Calculated properties

When Cd4ZnSe5 [R3m] is calculated with Stillinger-Weber (force field), the bulk modulus is 56 GPa.